DFT results

According to PBEsol+DMFT, Ir<sub>2</sub>Co<sub>3</sub>PtAl<sub>2</sub> (Pmmm) (+1% biaxial strain parallel to (001)) has a largest screened d-shell local moment in the paramagnetic phase of 0.764 μB, a maximum instantaneous local moment of a d shell of 1.617 μB and a quasiparticle mass enhancement 1/Z of 1.829. At the PBEsol+DMFT level, Fe<sub>2</sub>CoNiB<sub>4</sub> (Amm2) shows a largest screened d-shell local moment in the paramagnetic phase of 0.545 μB, a maximum instantaneous local moment of a d shell of 1.764 μB and a quasiparticle mass enhancement 1/Z of 1.939. According to PBEsol+DMFT, Ta<sub>3</sub>Fe (Pm-3n) has a largest screened d-shell local moment in the paramagnetic phase of 0.303 μB, a maximum instantaneous local moment of a d shell of 1.891 μB and a quasiparticle mass enhancement 1/Z of 1.205. According to PBEsol+DMFT, SrTiH<sub>4</sub> (R-3m) (pressure: 8 GPa) has a largest screened d-shell local moment in the paramagnetic phase of 0.420 μB, a maximum instantaneous local moment of a d shell of 1.728 μB and a quasiparticle mass enhancement 1/Z of 1.464. According to PBEsol+DMFT, MnCu<sub>4</sub>ZnGaSn (P4/mmm) has a largest screened d-shell local moment in the paramagnetic phase of 3.322 μB and a maximum instantaneous local moment of a d shell of 3.481 μB. According to PBEsol+DMFT, cubic BaFeO3 (Pm-3m) (+2.4% uniaxial strain along [111]) has a largest screened d-shell local moment in the paramagnetic phase of 3.832 μB and a maximum instantaneous local moment of a d shell of 3.985 μB. According to PBEsol+DMFT, Cu<sub>3</sub>MnSe<sub>2</sub>S<sub>2</sub> (Cmm2) has a largest screened d-shell local moment in the paramagnetic phase of 2.248 μB and a maximum instantaneous local moment of a d shell of 2.746 μB. At the PBEsol+DMFT level, PdAgBr6 (C2/m) (+1% biaxial strain in the (001) plane) shows a largest screened d-shell local moment in the paramagnetic phase of 0.000 μB, a maximum instantaneous local moment of a d shell of 0.990 μB and a quasiparticle mass enhancement 1/Z of 1.003.